First-principles data

Crystal & Symmetry & System & Functional & Remark & Result \\
\hline
CaIMgSb & - & Ag_{Ca} in a sheet, site fraction 1/8 & HLE17 & doubtful: the moment doesn't fit the electron count, so bands are partly filled on this k-mesh & net μ_spin per cell 0.556 μ_B; largest atomic spin magnetic moment 0.053 μ_B \\
orthorhombic SSeZn2 & Pmm2 & neutral Zn_{S} (site 1 of 3), 24-atom supercell & DFT-PBEsol & doubtful & net μ_spin per cell 0.120 μ_B; largest atomic spin magnetic moment 0.015 μ_B \\
Hf2Se6Ti & - & Ti-site vanadium in a sheet, site fraction 1/4 & r²SCAN+D3(BJ) & doubtful: the moment doesn't fit the electron count, so bands are partly filled on this k-mesh & net μ_spin per cell 1.339 μ_B; largest atomic spin magnetic moment 1.524 μ_B \\
HfTiFeIr & F-43m & neutral Hf vacancy, 32-atom cell & SCAN+rVV10 & doubtful: a reported test of magnetic order or of stability may not show what is said of it & net μ_spin per cell 5.263 μ_B \\
ZnSnSiO5 & Amm2 & neutral Zn vacancy (2-fold site), 48-atom cell & DD-RSH-CAM & - & net μ_spin per cell 2 μ_B; largest atomic spin magnetic moment 0.514 μ_B \\
PuSe & Pm-3m & neutral Pu vacancy, 32-atom cell & hybrid DFT (HSE06) & - & net μ_spin per cell 88 μ_B; largest atomic spin magnetic moment 5.314 μ_B \\
potassium borohydride & P4_2/nmc & zinc-for-boron substitution, substitution level 1/8 & DFT-PBEsol & - & net μ_spin per cell 1 μ_B; largest atomic spin magnetic moment 0.110 μ_B \\
trigonal CsF6KSe & P312 & neutral Li_{i}, 27-atom supercell & MGGAC & - & net μ_spin per cell 0.999 μ_B; largest atomic spin magnetic moment 0.196 μ_B \\
tetragonal Cs2O13V5 & I4mm & neutral v_{Cs}, 40-atom supercell & DFT (r2SCAN) & - & net μ_spin per cell 1 μ_B; largest atomic spin magnetic moment 0.307 μ_B \\
hexagonal CFe6Si2 & P-62m & As_{Si}, site fraction 1/6 & HSE12s & - & net μ_spin per cell 57.2 μ_B; largest atomic spin magnetic moment 3.357 μ_B \\
orthorhombic Fr2MgS2 & Ibam & neutral V_{Fr}, 30-atom supercell & r²SCAN+D3(BJ) & - & net μ_spin per cell 0.952 μ_B; largest atomic spin magnetic moment 0.111 μ_B \\
trigonal As2Ga3InP2 & P3m1 & neutral V_{P} (next to 1 Ga and 3 In), 32-atom supercell & DFT-PBEsol & doubtful & net μ_spin per cell 0.453 μ_B; largest atomic spin magnetic moment 0.047 μ_B \\
trigonal Ga2InSe2Te & P3m1 & P_{Te} (site 2 of 2), site fraction 1/8 & DFT (r2SCAN) & doubtful: the moment doesn't fit the electron count, so bands are partly filled on this k-mesh & net μ_spin per cell 0.567 μ_B; largest atomic spin magnetic moment 0.084 μ_B \\
CdHg2ZnS4 & I-42m & Sb substituting for S, 1 in 16 & DFT-PBEsol & doubtful & net μ_spin per cell 0.276 μ_B; largest atomic spin magnetic moment 0.063 μ_B \\
chalcopyrite CuInS2 & I-42d & Ta substituting for In, 1 in 8 & DFT (r2SCAN) & - & net μ_spin per cell 1.926 μ_B; largest atomic spin magnetic moment 0.972 μ_B \\
orthorhombic distrontium stannate & Cmce & Sc_{Sn}, x_Sc = 25% & r²SCAN+D3(BJ)-ATM & - & net μ_spin per cell 1 μ_B; largest atomic spin magnetic moment 0.240 μ_B \\
monoclinic Ag2Ga2S3Te & C2 & As_{S} (site 1 of 2), site fraction 1/12 & DFT-PBEsol & doubtful & net μ_spin per cell 0.221 μ_B; largest atomic spin magnetic moment 0.053 μ_B \\
Li2SO4 & Cmcm & N substituting for O (2-fold site), 1 in 24 & DFT (r2SCAN) & - & net μ_spin per cell 1 μ_B; largest atomic spin magnetic moment 0.529 μ_B \\
triclinic AsBiNiO5 & P-1 & Ag_{Ni}, site fraction 1/4 & DFT-PBEsol & doubtful: the cell isn't fully relaxed & net μ_spin per cell 5 μ_B; largest atomic spin magnetic moment 1.533 μ_B \\
rhombohedral Br2Li4NNa & R-3m & neutral V_{Li} (6-fold site), 32-atom supercell & SCAN & - & net μ_spin per cell 1 μ_B; largest atomic spin magnetic moment 0.352 μ_B \\
orthorhombic CsRbS2 & Imm2 & neutral V_{Cs}, 32-atom supercell & DFT (LDA) & doubtful: the moment doesn't fit the electron count, so bands are partly filled on this k-mesh & net μ_spin per cell 0.542 μ_B; largest atomic spin magnetic moment 0.053 μ_B \\
orthorhombic GaInN2 & Amm2 & neutral V_{Ga} (site 2 of 2), 32-atom supercell & r²SCAN+rVV10 & - & net μ_spin per cell 3 μ_B; largest atomic spin magnetic moment 0.685 μ_B \\
trigonal Bi2CaMn2 & P-3m1 & Ga_{Mn}, site fraction 1/12 & LC-ωPBE & - & net μ_spin per cell 6 μ_B; largest atomic spin magnetic moment 4.668 μ_B \\
YScAlN3 & P3m1 & Zn substituting for Al (site 1 of 2), 1 in 8 & r²SCAN+D3(BJ) & doubtful: the moment doesn't fit the electron count, so bands are partly filled on this k-mesh & net μ_spin per cell 0.861 μ_B; largest atomic spin magnetic moment 0.086 μ_B \\
zinc-blende CdTe & F-43m & W substituting for Cd, 1 in 16 & TASK & doubtful & net μ_spin per cell 4 μ_B; largest atomic spin magnetic moment 2.528 μ_B \\
rhombohedral Mg2O6WZn & R3 & Ag_{Mg} (site 2 of 2), site fraction 1/8 & AK13 & - & net μ_spin per cell 0.999 μ_B; largest atomic spin magnetic moment 0.406 μ_B \\
ilmenite NiTiO3 & R-3 & Mo substituting for Ti, 25% Mo & DFT (LDA) & not the ground state; doubtful & net μ_spin per cell 6 μ_B; largest atomic spin magnetic moment 1.427 μ_B \\
monoclinic SeTe7V3W & Cm & neutral v_{Te} (site 5 of 7), 36-atom supercell & HSEsol & - & net μ_spin per cell 11.01 μ_B; largest atomic spin magnetic moment 1.934 μ_B \\
YCuF6 & R-3 & neutral Y-on-Cu antisite, 32-atom cell & PBEsol+U & - & net μ_spin per cell 6 μ_B; largest atomic spin magnetic moment 1.147 μ_B \\
Li2MgZnN2 & R3m & neutral Zn-on-N antisite (next to 4 Li, 3 Mg and 1 Zn), 24-atom cell & vdW-DF-cx & doubtful & net μ_spin per cell 0.445 μ_B; largest atomic spin magnetic moment 0.119 μ_B \\
monoclinic strontium tungsten oxide & C2/c & Au_{W}, site fraction 1/4 & MS1 & - & net μ_spin per cell 3.001 μ_B; largest atomic spin magnetic moment 0.629 μ_B \\
monoclinic Hg6SSe5 & C2 & Sb_{Se} (site 2 of 3), site fraction 1/15 & DFT (LDA) & doubtful & net μ_spin per cell 0.333 μ_B; largest atomic spin magnetic moment 0.162 μ_B \\